Computed values

r2SCAN gives gallium-site antimony (SbGa) in β-Ga₂O₃ (Ga_oct site, q = 0) a distance from Sb to O (the 5th to 6th nearest O) of 2.34 Å and a stretching force constant between Sb and O (the 5th to 6th nearest O) of 1.4 eV/Å².